Calculated properties

Crystal, Symmetry, Functional, Remark, Mixing energy relative to WPt2 and MoPt2 in the Immm structure [meV/atom]
MoW3Pt8, C2/m, TM, doubtful: it includes the strain energy of another functional's geometry, -0.923